Computed values

| formula | system | method | remark | result |
|---|---|---|---|---|
| a-In-Zn-O (cation ratio In:Zn = 1:1) | Zn atom (bonded to 4 O at 1.95 to 2.07 Å) (the higher in coupling of 2 such), quenched, defect-free, sample ID 5 | r2SCAN meta-GGA | such values missed their lab check; a learned potential made the glass | quadrupole coupling C_Q of ⁶⁷Zn -16.1 MHz; field-gradient asymmetry η 0.29 |
| amorphous Ga-Zn oxide (Ga:Zn = 1:2) | Zn atom (with a share of the trapped electrons; neighbours O at 1.95, 2.00 and 2.07 Å; nearest metal Ga at 2.41 Å; 4.01 Å from the defect) at interstitial H (charge -1; as a hydroxyl; nearest metals Zn at 2.2 Å, Zn at 2.4 Å, Zn at 2.4 Å, Zn at 2.5 Å and Zn at 2.6 Å) | r2SCAN meta-GGA | such values missed their lab check; a learned potential made the glass; metals trap two of the electrons, and in HSE06 such forms are almost never as stable as charge +1; includes a lasting rearrangement of the glass | quadrupole coupling C_Q of ⁶⁷Zn -17.8 MHz; field-gradient asymmetry η 0.31 |
| amorphous InGaZnO_x (In/Ga/Zn molar ratio 2/1/3) | Zn atom (bonded to 5 O; 3.18 Å from the defect) at an O vacancy holding one H (charge +1; as H on metal; the missing O was bonded to 2 In and 1 Ga; nearest metals In at 2.1 Å, In at 2.3 Å, Ga at 2.7 Å, Zn at 3.0 Å and Ga at 3.2 Å) | r2SCAN meta-GGA | such values missed their lab check; a learned potential made the glass; includes a lasting rearrangement of the glass | quadrupole coupling C_Q of ⁶⁷Zn 25.0 MHz; field-gradient asymmetry η 0.82 |
| a-Ga-Zn-O (cation ratio Ga:Zn = 1:5) | Zn atom (bonded to 3 O and 1 H; to 4 O without the defect; 1.67 Å from the defect) at interstitial H (charge -1; as H on metal; nearest metals Zn at 1.6 Å, Zn at 1.7 Å, Ga at 3.3 Å, Zn at 3.4 Å and Zn at 3.5 Å) | r2SCAN meta-GGA | such values missed their lab check; a learned potential made the glass; usually not the lowest form at this charge; includes a lasting rearrangement of the glass | quadrupole coupling C_Q of ⁶⁷Zn 27.5 MHz; field-gradient asymmetry η 0.35 |
| a-Ga-Zn-O (cation ratio Ga:Zn = 2:1) | Zn atom (neighbours O at 1.95, 1.96 and 2.10 Å; H at 1.64 Å; nearest metal Ga at 2.91 Å; 1.64 Å from the defect) at an O vacancy holding one H (charge +1; as H on metal; the missing O was bonded to 2 Ga and 1 Zn; nearest metals Ga at 1.6 Å, Zn at 1.9 Å, Ga at 2.1 Å, Zn at 3.4 Å and Zn at 3.7 Å) | HSE06 on r2SCAN geometries | such values missed their lab check; a learned potential made the glass | quadrupole coupling C_Q of ⁶⁷Zn 21.3 MHz; field-gradient asymmetry η 0.32 |
| amorphous In-Ga-Zn oxide (In:Ga:Zn = 1:3:6) | Zn atom (with a share of the trapped electrons; neighbours O at 2.01, 2.16 and 2.20 Å; nearest metal Zn at 2.39 Å; 2.74 Å from the defect) at interstitial H (charge -1; as a hydroxyl; nearest metals Zn at 2.3 Å, Zn at 2.5 Å, Ga at 2.6 Å, Ga at 2.6 Å and Zn at 2.7 Å) | HSE06 on r2SCAN geometries | such values missed their lab check; a learned potential made the glass; it may ionize in a larger cell; metals trap two of the electrons, and in HSE06 such forms are almost never as stable as charge +1 | quadrupole coupling C_Q of ⁶⁷Zn 25.8 MHz; field-gradient asymmetry η 0.83 |
| amorphous InGaZnO_x (In/Ga/Zn molar ratio 1/2/1) | Zn atom (bonded to 5 O; 3.57 Å from the defect) at interstitial H (charge -1; as H on metal; nearest metals In at 1.7 Å, Ga at 2.5 Å, Ga at 3.1 Å, Ga at 3.1 Å and In at 3.2 Å) | LAK on r2SCAN geometries | such values missed their lab check; a learned potential made the glass; usually not the lowest form at this charge; the sign means little, as η is near 1 | quadrupole coupling C_Q of ⁶⁷Zn -10.3 MHz |
| a-In-Zn-O (cation ratio In:Zn = 2:1) | Zn atom (neighbours O at 1.99, 2.00 and 2.02 Å; H at 1.67 Å; nearest metal Zn at 3.02 Å; 1.67 Å from the defect) at interstitial H (charge -1; as H on metal; nearest metals Zn at 1.7 Å, In at 2.0 Å, Zn at 2.5 Å, In at 3.1 Å and In at 3.3 Å) | r2SCAN meta-GGA | such values missed their lab check; a learned potential made the glass; usually not the lowest form at this charge; includes a lasting rearrangement of the glass | quadrupole coupling C_Q of ⁶⁷Zn -15.6 MHz; field-gradient asymmetry η 0.82 |